Computed values

The reaction (O)2SiHCl* + H2O → (O)2SiH(OH)* + HCl (co-reactant's ligand exchange; following O-H* + SiHCl3 → O-SiHCl2* + HCl and then O-H* + O-SiHCl2* → (O)2SiHCl* + HCl; the grafted Si is bonded to two O of the surface) on non-crystalline SiO2 bearing 4.1 surface OH groups per nm² (1.45 nm² surface cell) was studied in HSE06-D3(BJ)//r2SCAN+rVV10 with a CCSD(T) cluster correction (remark: r2SCAN+rVV10 missed its lab check on barriers; one patch of a glass that a learned potential made; the saddle may be that of another motion), where its forward barrier from the adsorbed state equals 0.91 eV, its ΔE‡ relative to separated reactants equals 0.37 eV and its transition-state energy relative to the adsorbed products equals 0.85 eV.